{"compound": "hydroxyl-covered monoclinic HfO₂(001) with a bridging OH density of 7.6 × 10¹⁴ cm⁻²", "system": "C atom (in C11H24N3Zr; bonded to 3 H, N and Zr) of reacted ZrCp(NMe2)3 (turned into C11H24N3Zr (with H from the slab, on Hf and O)), surface concentration Γ = 0.95 nm⁻²", "method": "HSE06 ΔSCF on r2SCAN+rVV10 geometries", "remark": "not checked against measurements; other products may be lower", "XPS chemical shift of C 1s relative to carbon bonded to 3 H and N in gaseous cyclopentadienyl tris(dimethylamino)zirconium [eV]": -0.55}
{"compound": "α-cristobalite SiO2(101) with 4.9 single silanols per nm²", "system": "C atom (in C12H15Hf; bonded to 3 H and C; one of 2 alike) of the adsorbed product of the step O-Hf(MeCp)2(OMe)* → O-HfH(MeCp)2* + H2C=O (earlier: Hf(MeCp)2Me(OMe) binds at O-H and loses Me as CH4), coverage 0.61 per nm²", "method": "r2SCAN ΔSCF on r2SCAN+rVV10 geometries", "remark": "not checked against measurements; the product may have lower forms", "core-level C 1s binding-energy shift (relative to C bonded to 3 H and C in gaseous Hf(MeCp)2Me(OMe)) [eV]": 0.12}